First-principles data

| Compound | Space group | Theory | Hyperbolic bandwidth [eV] | Average interband ε₂ between 800 and 2500 nm |
|---|---|---|---|---|
| AgSn₂SbTe₄ | No. 10 | r2SCAN+rVV10 | 0.00 | 67 |